## β-Si3N4 in P63/m, (0001) surface, 7.2 Å film
DFT (LDA) results
surface energy: 3.14 J/m²
measured: Si3N4 (phase not stated): mean surface energy = 1.8 J/m² (clean powder surface)

## cubic rubidium hexaiodoplatinate(IV), (111) facet, thickness t = 6.4 Å
DFT-r2SCAN results
surface energy: 0.07 J/m²

## A-type lutetium sesquioxide in P-3m1, (0001) facet, thickness t = 11.4 Å
DFT (LDA) results
remark: doubtful: it includes the strain energy of another functional's geometry
surface energy: 1.13 J/m²

## hexagonal ZrNbN<sub>2</sub> in P-6m2, (11-20) facet, thickness t = 9.2 Å
DFT-r2SCAN results
surface energy: 2.48 J/m²